Computed values

Within r²SCAN, LuZrPd6 in Fm-3m, No. 225 is found to have a net spin moment of 0.00 μB per atom. Within revTPSS, K4NaBa in P4mm, No. 99 is found to have a net spin moment of 0.00 μB per atom. Within r²SCAN, Re3Os4Pt in P-6m2, No. 187 is found to have a net spin moment of 0.00 μB per atom. CsHgScSeS2 in Cmcm, No. 63 was studied in HSEsol, where its net spin moment equals 0.00 μB per atom. Hf(CN2)2 in Pbcn, No. 60 was studied in r²SCAN, where its net spin moment equals 0.00 μB per atom. Within r2SCAN+U, K2BiNi3O8 in P21/c, No. 14 (remark: the magnetic order is undecided) is found to have a net spin moment of 0.21 μB per atom. Within r2SCAN+rVV10, FeGaN2 in I-42d, No. 122 is found to have a net spin moment of 0.00 μB per atom. RhBO3 in Cmcm was studied in r²SCAN, where its net spin moment equals 0.00 μB per atom. Li2Zn2Ga2AsP3 in P-4m2 was studied in HSE, where its net spin moment equals 0.00 μB per atom. Ca3Mg5Zn10 in Cc, No. 9 was studied in r²SCAN, where its net spin moment equals 0.00 μB per atom. ordered Mg0.75Hg0.25Te in P-43m, No. 215 was studied in HSEsol, where its net spin moment equals 0.00 μB per atom. MgSnVO3F3 in Pmn21 was studied in r²SCAN (remark: the magnetic order is undecided), where its net spin moment equals 0.22 μB per atom. Within r²SCAN, MgFeGe in P4/nmm is found to have a net spin moment of 0.84 μB per atom. Within r²SCAN, BaLaO2 in R-3m is found to have a net spin moment of 0.00 μB per atom. Within r²SCAN, ScZrTa2N4 in P-3m1, No. 164 is found to have a net spin moment of 0.00 μB per atom. Within GGA-PBEsol, ScZr4B4C3 in P-3m1 is found to have a net spin moment of 0.00 μB per atom. Within r²SCAN, Tm5Pb3Ge in C2/m, No. 12 (remark: 4f moments left out) is found to have a net spin moment of 0.00 μB per atom. Within HSE, PdO2 in P42/mnm is found to have a net spin moment of 0.00 μB per atom. LiZnTaO4 in P4322, No. 95 was studied in r2SCANh, where its net spin moment equals 0.00 μB per atom. Within r2SCAN+U, Co2V2O7 in P21/c, No. 14 is found to have a net spin moment of 0.00 μB per atom. Zr3C2O2 in R-3m, No. 166 was studied in r²SCAN, where its net spin moment equals 0.00 μB per atom. Zr3Nb4In in P4/mmm, No. 123 was studied in r2SCAN+rVV10, where its net spin moment equals 0.00 μB per atom. Within HSE, RbTaO3 in R-3, No. 148 is found to have a net spin moment of 0.00 μB per atom. Within r²SCAN, GdFePd6 in Fm-3m is found to have a net spin moment of 0.36 μB per atom.